* [Cu(NH3)2]⁺ in aqueous solution, linear, singlet: B3LYP-D4/C-PCM with no outer waters d(N–H) of the most positively charged hydrogen 1.025 Å, zero-point energy correction 201.0 kJ/mol, harmonic wavenumber of the symmetric Cu–ligand stretch 433 cm^-1, CN(Cu) 2
* non-crystalline In–Ga–Zn oxide with [In]:[Ga]:[Zn] = 3:2:1, O atom (bonded to 2 Ga and 1 Zn; 3.88 Å from the defect) at an O vacancy holding one H (charge -1; as H on metal; the missing O was bonded to 2 In and 2 Ga; nearest metals In at 2.0 Å, In at 2.3 Å, Ga at 2.3 Å, Ga at 2.3 Å and In at 2.9 Å): HSE06 on r²SCAN geometries (remark: such values missed their lab check; a learned potential made the glass; it may ionize in a larger cell; metals trap two of the electrons, and in HSE06 such forms are almost never as stable as charge +1) C_Q (e²qQ/h) of ¹⁷O 3.96 MHz
* NiSi (MnP-type) (111) twin GB with O interstitials, 0.88 solute atoms per nm²: r²SCAN + Landauer transport (remark: this method missed its lab check on pure metals' clean boundaries; may not be converged) additional specific resistance due to the solute 0.040 fΩ m², specific resistance 1.59 fΩ m², mean electron reflectance 49.3 %, Landauer conductance divided by cross-sectional area 0.3101 ×10¹⁵ S/m²
* Ce-doped t-HfO2 (P42/nmc) at 12.5% of cation sites, with dopants filling successive neighbouring cation planes perpendicular to the polar-phase c axis, stress-free, Hf28Ce4O64 cell: r²SCAN+rVV10 (remark: not checked against measurements; the tetragonal cell is distorted, and is tetragonal only on average) Hill-averaged bulk modulus 235 GPa, GH 83 GPa
* CH3C(O)CCHC(CCH)CH(CH)CH2* dissociation to CH3C(O)CCHC(CCH)CH(C)CH2* + H* at the (10-15) surface of ruthenium: rev-vdW-DF2 (remark: not checked against measurements) surface reaction energy ΔE, each adsorbate in its own cell -0.22 eV
* hydroxylated anatase TiO2(001) [4.7 terminal OH nm⁻², 3.1 OH nm⁻² → Br], 1.28 nm² cell: rev-vdW-DF2//r²SCAN+rVV10 E_vac(modified) − E_vac(unmodified), each relative to the potential deep in the slab 0.53 eV
* clean (110) surface of RuAl, surface Ru atom (bonded to 6 Al and 4 Ru, and to Cl of the adsorbate; level with the adsorbate-free surface's top heavy atom; one of 4 alike) beside reacted SiMeCl3 (split into CH3Si (on Al and Ru) and 3 × Cl (on Al and Ru)), coverage 1.00 per nm²: r²SCAN ΔSCF on r²SCAN+rVV10 geometries (remark: its lab check passed, but had no case like this; its calibration, in a metal, may not carry over; other products may be lower) EB(Ru 3d5/2) (EF = 0, calibrated to one experimental line) 278.58 eV
* AlN:Mg,Ta (25 and 12.5 cat%, respectively), layered hexagonal structure with the layers fixed flat, clamped to the wurtzite phase's (0001) plane at -1% biaxial strain, one quasi-random Al30Mg12Ta6N48 cell: r²SCAN+rVV10 (remark: not checked against measurements) total energy difference with respect to the wurtzite-phase film 296.4 meV per formula unit
* amorphous InGaO_x (In/Ga = 1/2), Ga atom (bonded to 4 O; 3.00 Å from the defect) at interstitial H (charge -1; as a hydroxyl; nearest metals In at 2.6 Å, In at 2.8 Å, Ga at 2.9 Å, Ga at 3.0 Å and Ga at 3.4 Å): LAK on r²SCAN geometries (remark: such values missed their lab check; a learned potential made the glass; metals trap two of the electrons, and in HSE06 such forms are almost never as stable as charge +1) gallium-71 quadrupolar coupling C_Q 20.8 MHz
* unsupported 5-cation-layer HfO2 (101) slab cleaved from the tetragonal P42/nmc phase, indexed on a 3.6 × 3.6 × 5.2 Å cell, with 2 × (O replaced by NH) on each face per 45 Å² cell: LDA on r²SCAN+rVV10 geometries (remark: not checked against measurements; it may have no barrier to the lower form; sensitive to the arrangement of H; only metastable) magnitude of the vacuum-level step across the film 0.00 eV
* hexagonal SiC (P63mc, no. 186), shear displacement of 1/3[2-1-10] across the (0001) slip plane, 4H polytype, in the shuffle set, with 2×10²⁰ free holes per cm³: DFT-r2SCAN (remark: not checked against measurements) unstable stacking fault energy γ_usf with in-plane relaxation also allowed 3993 mJ/m², normalized displacement at the GSFE curve maximum, with sideways relaxation also allowed 0.5
* low-density amorphous InGaZnO4 (5.53 g/cm³), In atom (neighbours O at 2.07, 2.09, 2.22, 2.32, 2.35 and 2.39 Å; nearest metal Ga at 2.91 Å; 3.73 Å from the defect) at interstitial H (charge 0; as H on metal; nearest metals Zn at 1.8 Å, Zn at 1.8 Å, Zn at 3.4 Å, Zn at 3.4 Å and Ga at 3.5 Å): LAK on r²SCAN geometries (remark: a learned potential made the glass; the isotropic part lacks core polarization; this form is never the stable one in HSE06) isotropic hyperfine interaction with the indium-115 nucleus -21.7 MHz, A_min(¹¹⁵In) (hyperfine principal value of smallest magnitude) -21.2 MHz, intermediate-magnitude principal value of the ¹¹⁵In hyperfine tensor -21.9 MHz, A_max(¹¹⁵In) (hyperfine principal value of largest magnitude) -22.0 MHz
* reaction Co(Me-amd)2(g) + 2 SiH3N(CH3)2(g) → CoSi2(s) + 2 CH3NC(CH3)NCH2(g) + 2 CH3NCH2(g) + 5 H2(g), Me-amd: N,N'-dimethylacetamidinate: rev-vdW-DF2 (remark: this method missed its lab check, putting depositions too far uphill) reaction energy without zero-point or thermal corrections 2.81 eV, ΔG_rxn (200 °C, each gas at 1 bar) -1.46 eV, ΔG_rxn (300 °C, each gas at 1 bar) -2.19 eV, ΔG_rxn (400 °C, each gas at 1 bar) -2.92 eV
* BN (F-43m), As on N's site: DFT-r2SCAN Bader charge on As for defect charge state q = +1 -0.93 e, Bader charge on As for defect charge state q = 0 -1.06 e
* gas-phase reaction HfCl3(OEt) → HfHCl3 + MeCHO: ωB97M-V//PBE0-D3(BJ) (remark: not checked against measurements) 298 K reaction enthalpy 262.8 kJ/mol, ΔGr at 298 K and 1 bar 215 kJ/mol, ΔGr at 500 K and 1 bar 179 kJ/mol, ΔGr at 700 K and 1 bar 144 kJ/mol
* amorphous Si3N4 with 4.3 NH2 and 4.3 NH per nm², reaction N-H* + SiMe2(NMe2)2 → N-SiMe2(NMe2)* + HNMe2 (SiMe2(NMe2)2 = bis(dimethylamino)dimethylsilane), 1.16 nm² cell: r²SCAN+rVV10 (remark: its edge-sharing tetrahedra may be unusually reactive; one patch of a glass that a learned potential made; the slab has a lower form) interatomic distance across the newly formed Si–N bond in the relaxed product 1.75 Å
* amorphous hydrogenated silicon carbonitride (a-SiCN:H) containing 39 at.% hydrogen (Si36N22C28H54 model), reaction Si-CH3 + H2 → Si-H + CH4 of one molecule with one Si-CH3 bond, at one 1.85 Å bond picked for a low product, with the attacked Si bonded to 2 N and 2 C, and the leaving C to 3 H and 1 Si at angles of 108°, 110° and 114° to the bond, with the molecule beside it, before it reacts: r²SCAN+rVV10 (remark: the glass is a bond-switching model) internuclear distance r between the attacked silicon and the leaving carbon 1.85 Å, separation between the Si under attack and the incoming molecule's attacking H 5.66 Å, H(attacking)–H(transferred) distance 0.74 Å, distance of the transferred hydrogen atom from the leaving carbon atom 4.24 Å
* gaseous SbBr2, name: antimony dibromide: binary-encounter-Bethe (BEB) theory on Hartree-Fock orbitals with an ωB97M-V threshold (remark: not checked against measurements) maximum total ionisation cross section by electron impact 12.5 Å², electron energy at the peak of the ionisation cross section 58 eV
* gaseous HfCl2(NC4H8), name: dichloro(pyrrolidino)hafnium: ωB97M-V//ωB97X-D3(BJ) (remark: not checked against measurements) IE_ad 6.68 eV
* bare AlN(10-10), Cl atom (in AlCl2; bonded to Al, and to Al of the surface) of reacted AlCl3 (split into AlCl2 (on Al and N) and Cl (on Al)), coverage 1.08 per nm²: HSE06 ΔSCF on r²SCAN+rVV10 geometries (remark: not checked against measurements; other products may be lower) Cl 2p3/2 core-level shift with respect to Al-bound Cl in gaseous AlCl3 -1.34 eV
* regular As-As bond with added 2 H near the interface of Al2O3 on As-terminated In0.5Ga0.5As(001), 1.2 Å into the In0.5Ga0.5As from interface 1, the upper As-terminated (001) face of In0.5Ga0.5As against Al2O3: DFT-r2SCAN (remark: one site in one model; this method missed its lab check) d(As-H), q = +2 1.516 Å, arsenic–hydrogen harmonic stretching wavenumber, charge state +2 2141 cm^-1, anharmonic As–H stretching frequency, charge state +2 2058 cm^-1, harmonic As–²H stretching frequency, charge state +2 1525 cm^-1, As-D local vibrational mode (LVM) frequency with anharmonic correction, charge state +2 1482 cm^-1
* surface reaction NH_ad → H_ad + N_ad on the mixed Ru–Si termination of RuSi(110) (structure type CsCl): harmonic transition-state theory on optB88-vdW//rev-vdW-DF2 (remark: the same calculation in rev-vdW-DF2 missed its lab check on barriers) log10 of the forward rate coefficient in s⁻¹ at 200 °C -0.3, log10 of the forward rate coefficient in s⁻¹ at 300 °C 2.1, log10 of the forward rate coefficient in s⁻¹ at 400 °C 3.8, log10 of the reverse rate coefficient in s⁻¹ per surface site at 300 °C, for unit coverages of the reacting species 6.0
* amorphous Al2O3 with 7.2 OH per nm², reaction [C4H9O3P]H* + Hf(NMe2)4 → [C4H9O3P]Hf(NMe2)3* + HNMe2 (Hf(NMe2)4 = tetrakis(dimethylamido)hafnium) at a full inhibitor layer of butylphosphonic acid (bound by BuPO3H2 + OH* → PC4H10O3* + H2O; 5.4 per nm²), less one molecule per cell,, 1.11 nm² cell, gas at 10 Pa: transition-state theory on r²SCAN+rVV10 (remark: not checked against measurements; an upper limit; one patch of a glass that a learned potential made; the reference layer relaxed to a lower form; the slab has a lower form; with estimated vibrations) log10 of the net rate per site in s⁻¹ at 150 °C, for this reaction in the absence of competing ones 4.1, log10 of the net rate per site in s⁻¹ at 250 °C, for this reaction in the absence of competing ones 4.1, log10 of the net rate per site in s⁻¹ at 350 °C, for this reaction in the absence of competing ones 4.0
* conversion of adsorbed Rh(acac)2 and adsorbed O to adsorbed Rh(CH3C(O)CHC(CH2)O)(acac) and adsorbed OH on Rh(111), acac: acetylacetonate: harmonic transition-state theory on RPBE//rev-vdW-DF2 common logarithm of the rate constant of the forward reaction in s⁻¹ per site, at 200 °C and unit coverages 3.8, common logarithm of the rate constant of the forward reaction in s⁻¹ per site, at 300 °C and unit coverages 5.4, common logarithm of the rate constant of the forward reaction in s⁻¹ per site, at 400 °C and unit coverages 6.6, log10 of the reverse rate coefficient in s⁻¹ per surface site at 300 °C, for unit coverages of the reacting species 5.1